Calculated properties

O vacancy with one H inside, in amorphous InTiO (cation ratio In:Ti = 5:1), mean over sites | HSE06 hybrid DFT (remark: a learned potential made the glass; not checked against measurements) | reaction energy of H2 gas with the vacancy to fill it, per H atom, charge 0 empty and +1 filled, Fermi level at the conduction band edge (CBM), negative if favorable: -0.43 eV | reaction energy of H2 gas with the vacancy to fill it, per H atom, charge +2 empty and +1 filled, Fermi level at the conduction band edge (CBM), negative if favorable: -0.33 eV
O vacancy with one H inside, in amorphous SnZnO (cation ratio Sn:Zn = 2:1), mean over sites | DD-PBE0 (remark: a learned potential made the glass; not checked against measurements) | reaction energy of H2 gas with the vacancy to fill it, per H atom, charge 0 empty and +1 filled, Fermi level at the conduction band edge (CBM), negative if favorable: -0.37 eV | reaction energy of H2 gas with the vacancy to fill it, per H atom, charge +2 empty and +1 filled, Fermi level at the conduction band edge (CBM), negative if favorable: -0.74 eV
H_O (one H on an O site) in amorphous In-Ga-Sn oxide with In:Ga:Sn = 4:1:1, mean over sites | HSE06 hybrid DFT (remark: a learned potential made the glass; not checked against measurements) | reaction energy of H2 gas with the vacancy to fill it, per H atom, charge 0 empty and +1 filled, Fermi level at the conduction band edge (CBM), negative if favorable: -0.55 eV | reaction energy of H2 gas with the vacancy to fill it, per H atom, charge +2 empty and +1 filled, Fermi level at the conduction band edge (CBM), negative if favorable: -0.17 eV
an O vacancy holding one H in amorphous In-W oxide (In:W = 14:1), mean over sites | HSE06 (relaxed in HSE06) (remark: a learned potential made the glass; not checked against measurements; only 6 of 12 sites gave a value) | reaction energy of H2 gas with the vacancy to fill it, per H atom, charge +2 empty and +1 filled, Fermi level at the conduction band edge (CBM), negative if favorable: 0.29 eV